Simulation summary

Formula	Case	Functional	Remark	Tensile surface stress along the 5.06 Å in-plane lattice vector (compression negative) [N/m]	Surface stress perpendicular to the 5.06 Å cell edge (tensile positive) [N/m]	Magnitude of the surface shear stress along the 5.06 Å cell edge [N/m]
unsupported 6-cation-layer (100) slab cleaved from ferroelectric o-ZrO2 (Pca21)	uncapped clean surfaces, c-axis polar	r2SCAN+rVV10	not checked against measurements	0.77	0.79	5.51
unsupported 8-cation-layer (110) slab cleaved from ferroelectric o-Hf0.5Zr0.5O2 (Pca21)	P ∥ c, alternating Hf/Zr planes, 3 NH3(ads)/37 Å² on each face	r2SCAN+rVV10	not checked against measurements	-1.91	0.52	0.01